Computed values

Compound	Symmetry	Case	Method	Result
vacancy-ordered double perovskite cesium tellurium chloride	-	-2% (001) biaxial strain	GGA-PBEsol	electron band mass 0.59 m_0
In2GaAlO6	R3	+2% biaxial strain in the (11-20) plane	LDA	computed min. direct gap 1.952 eV